Simulation summary

Te8Se (C2), temperature: 300, bands: hse06, carriers: holes, doping: 19 | strained cells' levels (r2SCAN, without spin-orbit coupling) | hole deformation potential 2.5 eV
orthorhombic barium gold phosphide Ba₂AuP (Cmcm, No. 63) | strained cells' levels (r2SCAN, without spin-orbit coupling) | hole deformation potential 1.5 eV
triclinic (Se₄S₂)(Se₆)₂ (P-1, No. 2) | strained cells' levels (r2SCAN, without spin-orbit coupling) | hole deformation potential 1.1 eV
cubic Ag₃Sn₂Ge₃P₆ (I-43m, No. 217), temperature: 600, bands: hse06, carriers: holes, doping: 19 | strained cells' levels (r2SCAN, without spin-orbit coupling) | hole deformation potential 3.9 eV
CsYHf2Te6 (Cmc21), temperature: 900, bands: hse06, carriers: holes, doping: 19 | strained cells' levels (r2SCAN, without spin-orbit coupling) | hole deformation potential 2.5 eV
tetragonal CuAu₃Ga₂Al₂Te₈ (P-4, No. 81), temperature: 900, bands: hse06, carriers: holes, doping: 19 | strained cells' levels (r2SCAN, without spin-orbit coupling) | hole deformation potential 2.0 eV
tetragonal silver mercury aluminum telluride AgHg₂AlTe₄ (I-42m, No. 121), temperature: 300, bands: hse06, carriers: holes, doping: 19 | strained cells' levels (r2SCAN, without spin-orbit coupling) | hole deformation potential 2.4 eV
trigonal Y₃AgCuAuTe₆ (P3, No. 143), temperature: 900, bands: hse06, carriers: holes, doping: 19 | strained cells' levels (r2SCAN, without spin-orbit coupling) | hole deformation potential 1.9 eV
triclinic ScSeS (P-1, No. 2) | strained cells' levels (r2SCAN, without spin-orbit coupling) | hole deformation potential 2.7 eV
PdAu2Si2Se6 (Pbam), temperature: 900, bands: hse06, carriers: holes, doping: 19 | strained cells' levels (r2SCAN, without spin-orbit coupling) | hole deformation potential 2.4 eV
hexagonal aluminum monotelluride (P6₃/mmc, No. 194), temperature: 600, bands: hse06, carriers: holes, doping: 19 | strained cells' levels (r2SCAN, without spin-orbit coupling) | hole deformation potential 3.9 eV
cubic Zr-Co-Bi compound ZrCoBi (F-43m, No. 216), temperature: 900, bands: hse06, carriers: holes, doping: 19 | strained cells' levels (r2SCAN, without spin-orbit coupling) | hole deformation potential 1.4 eV
rhombohedral lanthanum tungsten nitride (R3c, No. 161), temperature: 600, bands: hse06, carriers: holes, doping: 19 | strained cells' levels (r2SCAN, without spin-orbit coupling) | hole deformation potential 1.2 eV
rhombohedral BiSiTe₃ (R-3, No. 148), temperature: 600, bands: hse06, carriers: holes, doping: 19 | strained cells' levels (r2SCAN, without spin-orbit coupling) | hole deformation potential 3.1 eV
monoclinic sodium silver indium selenide NaAgIn₂Se₄ (P2/m, No. 10) | strained cells' levels (r2SCAN, without spin-orbit coupling) | hole deformation potential 1.8 eV
tetragonal CuHgZnInTe₄ (I-4, No. 82), temperature: 900, bands: hse06, carriers: holes, doping: 19 | strained cells' levels (r2SCAN, without spin-orbit coupling) | hole deformation potential 2.4 eV
hexagonal rubidium lithium antimonide Rb₂LiSb (P6₃/mmc, No. 194), temperature: 600, bands: hse06, carriers: holes, doping: 19 | strained cells' levels (r2SCAN, without spin-orbit coupling) | hole deformation potential 1.2 eV
tetragonal rubidium indium telluride RbIn₅Te₈ (I-4m2, No. 119), temperature: 600, bands: hse06, carriers: holes, doping: 19 | strained cells' levels (r2SCAN, without spin-orbit coupling) | hole deformation potential 1.9 eV
tetragonal AgCuInGaTe₄ (I-4, No. 82), temperature: 900, bands: hse06, carriers: holes, doping: 19 | strained cells' levels (r2SCAN, without spin-orbit coupling) | hole deformation potential 2.5 eV
orthorhombic Ca₄SbBr₅ (Cmmm, No. 65), temperature: 300, bands: hse06, carriers: holes, doping: 19 | strained cells' levels (r2SCAN, without spin-orbit coupling) | hole deformation potential 1.4 eV
tetragonal beryllium arsenide (P4₂/nmc, No. 137), temperature: 900, bands: hse06, carriers: holes, doping: 19 | strained cells' levels (r2SCAN, without spin-orbit coupling) | hole deformation potential 2.8 eV
rhombohedral LiGe₂SbTe₄ (R3m, No. 160), temperature: 600, bands: hse06, carriers: holes, doping: 19 | strained cells' levels (r2SCAN, without spin-orbit coupling) | hole deformation potential 2.8 eV
tetragonal bismuth copper oxyselenide (P4/nmm, No. 129) | strained cells' levels (r2SCAN, without spin-orbit coupling) | hole deformation potential 1.3 eV
triclinic In₂GaAlSiTe₄ (P1, No. 1), temperature: 600, bands: hse06, carriers: holes, doping: 19 | strained cells' levels (r2SCAN, without spin-orbit coupling) | hole deformation potential 1.9 eV
rhombohedral rhodium iridium sulfide RhIrS₃ (R-3, No. 148), temperature: 600, bands: hse06, carriers: holes, doping: 19 | strained cells' levels (r2SCAN, without spin-orbit coupling) | hole deformation potential 2.4 eV
rhombohedral yttrium indium sulfide YInS₂ (R-3m, No. 166), temperature: 600, bands: hse06, carriers: holes, doping: 19 | strained cells' levels (r2SCAN, without spin-orbit coupling) | hole deformation potential 3.6 eV
rhombohedral HgIn₄P₄S (R3m, No. 160) | strained cells' levels (r2SCAN, without spin-orbit coupling) | hole deformation potential 2.1 eV
tetragonal Hg₂GeTe₄ (I-4, No. 82), temperature: 600, bands: hse06, carriers: holes, doping: 19 | strained cells' levels (r2SCAN, without spin-orbit coupling) | hole deformation potential 2.9 eV
ZnGaAlGeN4 (I-4), temperature: 600, bands: hse06, carriers: holes, doping: 21 | strained cells' levels (r2SCAN, without spin-orbit coupling) | hole deformation potential 1.3 eV
RaBaCe2As4 (Imma), temperature: 600, bands: hse06, carriers: holes, doping: 19 | strained cells' levels (r2SCAN, without spin-orbit coupling) | hole deformation potential 1.5 eV
orthorhombic indium sulfide In₄S₃ (Pnma, No. 62), temperature: 900, bands: hse06, carriers: holes, doping: 19 | strained cells' levels (r2SCAN, without spin-orbit coupling) | hole deformation potential 3.0 eV
cubic titanium platinum silicide TiPtSi (F-43m, No. 216), temperature: 900, bands: hse06, carriers: holes, doping: 19 | strained cells' levels (r2SCAN, without spin-orbit coupling) | hole deformation potential 1.5 eV